rMGGAC gives a (110) slab of Al₂Pd (roughly 15 Å in thickness, outermost Al sites occupied by Cd) (remark: doubtful) a D(E) averaged from about 0.2 eV below to about 0.2 eV above EF of 0.391 states/eV per atom.